Computed values

r²SCAN gives CsAuO (Cmcm, no. 63) a calculated minimum vertical band gap of 1.946 eV.
r²SCAN gives SrLaVO4 (Cmmm, no. 65) a magnetization M of 0.29 Bohr magnetons per atom.